Within DFT-r2SCAN, HfMgO5Si (C2/c, no. 15) is found to have an average nearest-neighbor distance at the 5-coordinate Mg site of 2.158 angstrom.